| crystal | case | theory | remark | electronic permittivity | expt. |
|---|---|---|---|---|---|
| rock-salt BaS | on the r2SCAN+rVV10 structure | hybrid DFT (HSE06) | on the structure from r²SCAN+rVV10 | 4.29 | electronic permittivity = 4.5 (rock-salt) |
| rock-salt NaBr | - | B3LYP | - | 2.65 | electronic permittivity = 2.62 (NaCl structure, square of refractive index) |